Computed values

r2SCAN on HSE06 geometries predicts that a $\mathrm{Cu_{Si}}$ center in quartz (SiO$_{2}$) (space group P3$_{2}$21, No. 154) (charge -1, spin 1, about C2 symmetry, nucleus: Cu with 4 O at 1.81 to 1.82 Å, part of the defect and with the most spin) (remark: not checked against measurements) has a quadrupole coupling eQVzz/h of ⁶³Cu of -54.7 MHz. HSE gives a $\mathrm{Cu_{Zn}}$ center in wurtzite ZnO (charge 0, spin 1/2, about Cs symmetry, nucleus: Cu with 4 O at 1.89 to 2.01 Å, part of the defect and with the most spin) (remark: not checked against measurements; its structure isn't quite that of the measured centre) a quadrupole coupling eQVzz/h of ⁶³Cu of -161 MHz and a field-gradient asymmetry η of 0.21.